compound  space group  functional  surface energy [J/m2]
La₈V₇MoO₃₂(111) surface  No. 1  r2SCAN meta-GGA  0.54